Computed values

ordered Nb₃In₀.₇₅Ga₀.₂₅ (space group Pmmm)
functional: r²SCAN
resistivity times mean free path along worst axis: 12.8 ×10⁻¹⁶ Ω m²

NbVCu₂Si₄ (space group P4mm)
functional: r²SCAN
reflectance (450 nm): 48 %
reflectance (550 nm): 55 %
reflectance (633 nm): 56 %
reflectance (650 nm): 55 %